Calculated properties

With r2SCAN, we obtain for Li₂Ba₂UN₄ [C2/m, #12] an electron mass (along b) of 2.2 m_e, an electron mass (at 3° from the normal to the ab plane) of 2.9 m_e and an electron mass (at 3° from a) of 7.0 m_e.
Calculations on hexagonal Gd(OH)₃ with r2SCAN yield an electron mass (in the ab plane) of 0.65 m_e and an electron mass (along c) of 0.57 m_e.
Calculations on Ni₂NbBO₆ [Pnma, #62] with r²SCAN+U yield an electron mass (along c) of 4.7 m_e and an electron mass (along b) of 12 m_e.
With r2SCAN, we obtain for Ti2Ni2AlBi [I-42d] an electron mass (in the ab plane) of 0.76 m_e and an electron mass (along c) of 1.4 m_e.
Calculations on RbK(NO₃)₂ [C2/c, #15] with r2SCAN yield an electron mass (at 2° from [101]) of 1.9 m_e, an electron mass (along b) of 2.2 m_e and an electron mass (at 11° from [10−1]) of 5.0 m_e.
Calculations on ZnSeO₃ [Pnma, #62] with r2SCAN yield an electron mass (along b) of 0.70 m_e, an electron mass (along a) of 0.80 m_e and an electron mass (along c) of 1.1 m_e.
With r²SCAN+U, we obtain for CuMn₄O₈ [C2/m, #12] an electron mass (at 4° from c) of 1.2 m_e, an electron mass (along b) of 4.6 m_e and an electron mass (at 4° from the normal to the bc plane) of 11 m_e.
Calculations on BiCoIrO₆ [P4₂nm, #102] with r²SCAN+U yield an electron mass (in the ab plane) of 0.38 m_e and an electron mass (along c) of 0.18 m_e.
Calculations on K₂PdAs₂Se₆ [P-3, #147] with r²SCAN+rVV10 yield an electron mass (in the ab plane) of 0.75 m_e and an electron mass (along c) of 5.5 m_e.
With r2SCAN, we obtain for Zn₆VO₄(PO₄)₃ [P1, #1] an electron mass (along a) of 4.0 m_e.
With r²SCAN+rVV10, we obtain for RbDySnCl₆ [P312, #149] an electron mass (in the ab plane) of 2.5 m_e and an electron mass (along c) of 3.0 m_e.
Calculations on SrSn₃Br₈ [R-3m, #166] with r²SCAN+rVV10 yield an electron mass (in the ab plane) of 0.44 m_e and an electron mass (along c) of 11 m_e.
With r²SCAN+rVV10, we obtain for La₄AsP₂N [Cmcm, #63] an electron mass (along a) of 0.15 m_e, an electron mass (along b) of 0.53 m_e and an electron mass (along c) of 1.7 m_e.
With r²SCAN+rVV10, we obtain for C9H18CoN3OS2 [P-1] an electron mass (along a) of 6.7 m_e.
Calculations on FrCuBr₃ [I4/mmm, #139] with r²SCAN+rVV10 yield an electron mass (in the ab plane) of 0.20 m_e.
With r²SCAN+U+rVV10, we obtain for FeCl₂F₂ [Cmmm, #65] an electron mass (along c) of 0.22 m_e.